Simulation summary

formula, system, method, remark, result
clean (111) surface of aluminum, "surface Al atom (bonded to 9 Al, and to Ti of the adsorbate; 0.1 Å above the adsorbate-free surface's top heavy atom; one of 2 alike) beside intact adsorbed Ti(NMe2)4, adsorbed at an areal density of 0.91/nm²", RPBE ΔSCF on r²SCAN+rVV10 geometries, "its lab check passed, but had no case like this; partly dissociated, with a bond stretched by over 18%", "Al 2p3/2 binding energy (referenced to the Fermi level, calibrated to one measured line) 72.49 eV; Al 2p3/2 BE shift from the substrate signal -0.15 eV"
bare AlN(10-10), "surface Al atom (bonded to 4 N, and to Zr of the adsorbate; 1.0 Å below the adsorbate-free surface's top heavy atom) beside reacted ZrCp(NMe2)3 (split into C9H17N2Zr (on Al and N) and C2H6N (on Al)), coverage 0.59 per nm²", PBEsol ΔSCF on r²SCAN+rVV10 geometries, "its lab check passed, but had no case like this; its calibration, in a metal, may not carry over; other products may be lower", BE(Al 2p3/2) relative to E_vac of the surface prior to adsorption (single-line experimental calibration) 77.66 eV
"H/Ge(100)-(2×1) (1 ML, one H per dimer atom)", "Al atom (in C2H6Al; bonded to 2 C, and to Ge of the surface) of the adsorbed product of the step Ge-H* + AlMe3 → Ge-AlMe2* + CH4, adsorbed at an areal density of 0.78/nm²", HSE06 ΔSCF on r²SCAN+rVV10 geometries, "its lab check passed, but had no case like this; its calibration, in a metal, may not carry over; the product may have lower forms", BE(Al 2p3/2) relative to E_vac of the surface prior to adsorption (single-line experimental calibration) 78.02 eV